Computed values

HSE gives a substitutional iridium impurity at the aluminum site in alpha-Al₂O₃ (space group R3̄c, no. 167) (spin magnetic moments of 1 and 0 μB in charge states +1 and 0, respectively) (remark: such energies were too low in their lab check) a vertical emission energy for radiative capture of an electron by the defect in charge state +1 of 4.73 eV, a vertical absorption energy for exciting an electron from the defect at charge 0 to the conduction band of 6.72 eV, a vertical emission energy for radiative hole capture at charge state 0 of 1.39 eV and an E_abs for hole photoemission to the valence band from q = +1 (vertical) of 3.38 eV.